Simulation summary

HSE06 on r²SCAN+rVV10 geometries run on centrosymmetric orthorhombic (Pbcn) HfO2 with La dopants on 6.25% and Nb dopants on 6.25% of the metal sites, Hf28La2Nb2O64 SQS supercell, one configuration, matched to the polar phase's (001) plane at -2% biaxial strain, own lowest-energy orientation (remark: not checked against measurements) finished: relative energy (polar Pca2_1 film = 0) = -45.6 meV per formula unit
HSE06 ΔSCF on r²SCAN geometries run on amorphous In2O3, O atom (of a hydroxyl; neighbours In at 2.32 Å (which has 6 O), In at 2.32 Å (5 O), In at 2.38 Å (5 O); H at 0.977 Å; 0.98 Å from the defect) at an O vacancy holding two H (charge +2; as one H on metal and a hydroxyl; the missing O was bonded to 4 In; nearest metals In at 2.1 Å, In at 2.1 Å, In at 2.4 Å, In at 2.6 Å and In at 3.5 Å) (remark: a learned potential made the glass; without the cell's charged background, about 0.2 eV higher per unit of positive charge) finished: O 1s binding energy relative to the average for oxygen in the defect-free film = 2.30 eV
rev-vdW-DF2 run on MoI4 on the Si-terminated (112) surface of tetragonal MoSi2 bearing 4.0 N(CH3)2 species per nm², 1.24 nm² surface supercell (remark: this method missed its lab check on clean surfaces; it may split as it lands; an adsorbed state may be short-lived; it binds differently on the clean surface) finished: ΔE_ads relative to the clean surface (positive = weaker adsorption) = 2.83 eV
TASK on r²SCAN geometries run on carbon-doped c-BN (F-43m) (C on 3.12% of N sites, 2.7×10²¹ C atoms per cm³), periodically repeated neutral impurity with -43m point symmetry, at the pure host's r2SCAN lattice constants, SOC not included (remark: the same calculation in HSE06 missed its lab check; another form is close in energy, and other methods may prefer it) finished: optical mass m_opt of the pristine host in the rigid-band approximation (RBA) at equivalent hole doping = 0.693 m_0, unscreened plasma energy of the undoped host in the rigid-band approximation at the same hole concentration = 2.30 eV